Calculations on W_Y in cubic yttrium(III) oxide (on the 8a site with 6 O neighbours at a mean 2.28 Å) with r2SCAN meta-GGA (remark: the spin is unsure) yield a W site-projected magnetic moment inside the PAW augmentation sphere, defect charge +1 of 1.68 Bohr magnetons, a W site-projected magnetic moment inside the PAW augmentation sphere, defect charge 0 of 2.48 Bohr magnetons and a W site-projected magnetic moment inside the PAW augmentation sphere, defect charge -1 of 2.13 Bohr magnetons.
With r2SCAN meta-GGA, we obtain for interstitial W in tetragonal BaTiO3 (P4mm) (remark: the perfect host is probably unstable at 0 K; the spin is unsure; a lower state may be missing; the guest may have taken a host atom's site; this charge state isn't settled) a W site-projected magnetic moment inside the PAW augmentation sphere, defect charge +4 of 0.50 Bohr magnetons and a W site-projected magnetic moment inside the PAW augmentation sphere, defect charge +3 of -0.04 Bohr magnetons.
With r2SCAN meta-GGA, we obtain for W on C's site in 4H-SiC (P63mc) (on the 2b site with 4 Si neighbours at a mean 1.88 Å) (remark: the spin is unsure) a W site-projected magnetic moment inside the PAW augmentation sphere, defect charge +1 of 0.65 Bohr magnetons and a W site-projected magnetic moment inside the PAW augmentation sphere, defect charge -1 of 0.07 Bohr magnetons.
Calculations on W_i in rhombohedral aluminum trifluoride with r2SCAN meta-GGA (remark: the spin is unsure; a lower state may be missing; this charge state isn't settled) yield a W site-projected magnetic moment inside the PAW augmentation sphere, defect charge +5 of 0.90 Bohr magnetons, a W site-projected magnetic moment inside the PAW augmentation sphere, defect charge +4 of 1.78 Bohr magnetons, a W site-projected magnetic moment inside the PAW augmentation sphere, defect charge +3 of 2.66 Bohr magnetons, a W site-projected magnetic moment inside the PAW augmentation sphere, defect charge +2 of 1.83 Bohr magnetons, a W site-projected magnetic moment inside the PAW augmentation sphere, defect charge +1 of 0.90 Bohr magnetons and a W site-projected magnetic moment inside the PAW augmentation sphere, defect charge 0 of 1.76 Bohr magnetons.